## free-standing (011) slab of polar orthorhombic (Pca21) HfO2 with 8 cation layers, polar axis c, with 2 × (F⁻ added on the positive face and O replaced by F on the negative face) per 37 Å² cell
r2SCAN+rVV10 results
remark: not checked against measurements; it may have no barrier to the lower form; only metastable
mean nearest-neighbor cation–anion distance in cation layer 1 from the polarization's positive face: 2.074 Å
mean nearest-neighbor cation–anion distance in cation layer 2 from the polarization's positive face: 2.125 Å
mean nearest-neighbor cation–anion distance in cation layer 3 from the polarization's positive face: 2.125 Å
mean nearest-neighbor cation–anion distance in cation layer 4 from the polarization's positive face: 2.139 Å
mean nearest-neighbor cation–anion distance in cation layer 5 from the polarization's positive face: 2.145 Å
mean nearest-neighbor cation–anion distance in cation layer 6 from the polarization's positive face: 2.138 Å

## isolated slab with 8 metal-atom layers built from bulk P21/c ZrO2 in the (110) orientation, with 4 H2O taken up on each face per 39 Å² cell
r2SCAN+rVV10 results
remark: not checked against measurements
average bond length in cation layer 1 from the surface (averaged over both surfaces): 2.141 Å
average bond length in cation layer 2 from the surface (averaged over both surfaces): 2.143 Å
average bond length in cation layer 3 from the surface (averaged over both surfaces): 2.144 Å
average bond length in cation layer 4 from the surface (averaged over both surfaces): 2.145 Å